DFT results

r2SCAN predicts that Nb solute at the Σ5(310)[001] STGB in fcc Ir (one segregated atom for every 0.94 nm² of boundary) (remark: only its sign was checked against measurements) has a change in ideal work of separation per segregant atom, Rice-Wang thermodynamic model, segregant at its most favourable site on either fracture surface (negative if embrittling) of 0.04 eV and a ΔW_sep (solute at its lowest-energy fracture-surface site) of 0.01 J m-2.